Within B3LYP, a sheet of MnZnCl4 (C2/m) (1 layer) is found to have an ionization potential of 7.95 eV.
Within B3LYP, the (11-20) face of Al2 As1 Bi1 (P3m1, No. 156) (8.6 Å thick layer) is found to have an ionization potential of 5.19 eV.
A freestanding sheet of I2 Li4 O1 was studied in DFT-PBEsol, where its ionization potential equals 6.01 eV.
A (11-20)-oriented slab of Al1 B1 N2 (~9 Å thick, indexed on the ordered crystal's axes) was studied in optB88-vdW, where its ionization potential equals 5.33 eV.
A freestanding sheet of ordered SnMg$_{0.5}$Cd$_{0.5}$O$_{2}$ was studied in DFT-HSE06 (remark: doubtful), where its ionization potential equals 5.98 eV.
A (100)-oriented slab of O2 Zr1 (with a thickness of about 7 Å) was studied in DFT-PBE, where its ionization potential equals 7.42 eV.
Within HSE06@PBE, the (001) face of O4 W1 Zn1 (P2/c, No. 13) (9.9 Å thick layer) is found to have an ionization potential of 9.05 eV.
Within HSE06@PBE, the (111) face of F2 Pb1 (Fm-3m, No. 225) (6.8 Å thick layer) is found to have an ionization potential of 7.50 eV.
Within r2SCAN+D4, the (11-20) face of ordered In$_{0.5}$Al$_{0.5}$Sb (P3m1, No. 156) (6.7 Å thick layer) is found to have an ionization potential of 5.15 eV.
Within DFT (LDA), a freestanding sheet of scacchite (MnCl$_{2}$) (1 layer thick) (remark: not the ground state) is found to have an ionization potential of 6.33 eV.
The (11-20) face of C1 Sc2 Se1 (R-3m, No. 166) (5.3 Å thick layer) was studied in DFT-PBE, where its ionization potential equals 3.65 eV.
The (010) face of ordered Na$_{0.5}$Li$_{0.5}$YSe$_{2}$ (C2/m, No. 12) (6.1 Å thick layer) was studied in DFT-PBEsol, where its ionization potential equals 4.44 eV.